Computed values

formula	system	method	remark	isotropic hyperfine constant a(²⁹Si) [MHz]	axial spin-dipolar term b of the ²⁹Si A-tensor (A∥ = a_iso + 2b) [MHz]
4H-SiC	Ir interstitial (Ir_i), 4H polytype, charge +2, spin 1/2, about Cs symmetry, nucleus: Si with 4 C at 1.87 to 1.88 Å, 3.76 Å from the atom with the most spin	HSE06 hybrid DFT	this charge is never the stable one; sensitive to the k-mesh; the isotropic part lacks core polarization	-22.4	-2.35